single Cu adatom on the Ta_0.75Si_0.25 top layer of Ta(110) by transition-state theory on PBEsol with r²SCAN+rVV10's prefactor (remark: not checked against measurements; the added element's arrangement is assumed) => per-path rate constant for hopping in the lowest-barrier direction at 25 °C 8.9 s⁻¹, per-path rate constant for hopping in the lowest-barrier direction at 100 °C 2000 s⁻¹, per-path rate constant for hopping in the lowest-barrier direction at 250 °C 910000 s⁻¹, per-path rate constant for hopping in the lowest-barrier direction at 400 °C 2.8e+07 s⁻¹
diamond cubic Si [Fd-3m], Pt on Si's site next to interstitial C, charge +1, spin 1/2, about Cs symmetry, nucleus: C with 3 Si at 1.81 to 1.84 Å, part of the defect and with the most spin by HSE06 => A(¹³C) principal value (smallest in magnitude) 7.10 MHz, principal ¹³C hyperfine coupling constant of intermediate magnitude 9.46 MHz, principal ¹³C hyperfine coupling constant of largest magnitude 155 MHz, core contribution to A_iso(¹³C) -58.8 MHz